Calculated properties

orthorhombic LiTlUTe3 (Cmcm, orthorhombic) by r²SCAN+rVV10 => absolute value of the spin moment μ_S at the U site (SOC included) 2.04 Bohr magnetons